Simulation summary

monoclinic TaPtS4 (space group #10) by DFT (LDA) -> DOS within ~0.2 eV of E_F 0.533 states/eV per atom